DFT results

We ran LDA on chalcopyrite MgSiAs2 [I-42d] and found that its hole mass (harmonic mean over directions) is 0.224 m_e.

We ran r2SCAN on ordered Ga0.25Al0.75As [Cc] and found that its hole mass (harmonic mean over directions) is 0.228 m_e.

We ran r2SCAN+rVV10 on SnSi2Ge3 [Cc] and found that its hole mass (harmonic mean over directions) is 0.127 m_e.

When Cd7S6Se [R3m] is calculated with rSCAN, the hole mass (harmonic mean over directions) is 0.446 m_e.

We ran r2SCAN on GeSi2O6 [C2] (+0.5% equibiaxial strain in (100)) (remark: doubtful) and found that its hole mass (harmonic mean over directions) is 3.528 m_e.

As measured, unstrained SiC (α, P63mc) has a hole mass of 1 m_e (weighted average). We ran PBEsol on 39R-SiC (under uniaxial strain of +2.25% in the [0001] direction, other dimensions fixed) and found that its hole mass (harmonic mean over directions) is 0.702 m_e, its energy relative to the unstrained cell is 8.574 meV/atom and its uniaxial stress, positive in tension is 11.67 GPa.

When Al5BN6 [P3m1] (pressure: 2.5 GPa) is calculated with r2SCAN, the hole mass (harmonic mean over directions) is 0.826 m_e.

When LiAuI4 [P21/c] is calculated with LDA, the hole mass (harmonic mean over directions) is 0.969 m_e.

We ran optB88-vdW on Li3PS4 [I-42m] (+2% strain applied along the [110] axis) (remark: doubtful) and found that its hole mass (harmonic mean over directions) is 1.252 m_e.

When BaLaBiCl8 [C2] (+1% strain applied along the [010] axis) is calculated with PBEsol, the hole mass (harmonic mean over directions) is 1.684 m_e, the energy relative to the unstrained cell is 0.487 meV/atom and the uniaxial stress, positive in tension is 0.664 GPa.

We ran GFN1-xTB (tight binding) on WMoS4 [P-6m2] (-3% biaxial strain in the (0001) plane) (remark: doubtful: it relaxed to a cell whose proportions differ from the given one's by over 8%) and found that its hole mass (harmonic mean over directions) is 0.968 m_e, its energy relative to the unstrained cell is 22.06 meV/atom and its mean in-plane stress, positive in tension is -7.168 GPa.

When YSc6InN8 [C2/m] (+0.8% strain applied along the [001] axis) is calculated with PBE, the hole mass (harmonic mean over directions) is 0.391 m_e, the energy relative to the unstrained cell is 0.618 meV/atom and the uniaxial stress, positive in tension is 2.138 GPa.